Computed values

| Compound | Space group | Theory | Result |
|---|---|---|---|
| RhTiZn₂ | Pmmn | r2SCAN | Vzz at the Zn nucleus -1.91 ×10²¹ V/m²; Zn-site field-gradient asymmetry parameter 0.50; magnitude of CQ(Zn) 5.63 MHz; Zn NQR frequency ν_NQR (highest line) 1.62 MHz |
| C₆H₁₆Br₄CuN₂ | P1̄ | r2SCAN+rVV10 | Vzz at the Cu nucleus -13.5 ×10²¹ V/m²; Cu-site field-gradient asymmetry parameter 0.01; magnitude of CQ(Cu) 71.6 MHz; Cu NQR frequency ν_NQR (highest line) 35.8 MHz |